Calculated properties

PBE0-1/3+SOC gives K2PtO2 (#36) a computed band gap of 5.1 eV.
PBEsol+SOC gives PdAuIn2 (#123) (at a pressure of 5 GPa) a computed band gap of 0.0 eV.
HSE12s predicts that Ir3SnPb2 (#155) has a computed band gap of 0.0 eV.
HSE06 predicts that YAu2Mg2 (#139) (fixed YAu2Al2 cell) has a computed band gap of 0.0 eV.
evGW@r2SCAN predicts that In3GaAl2Sb6 (Pmm2) has a computed band gap of 1.0 eV.
r2SCAN predicts that Ti2ZrMoN4 (#187) has a computed band gap of 0.0 eV.
HSE06 predicts that Ta3B2S (P63/mmc) has a computed band gap of 0.0 eV.
HSE12s predicts that Hg2SnPbAs4 (#121) (fixed Hg2SnGeAs4 cell) has a computed band gap of 0.0 eV.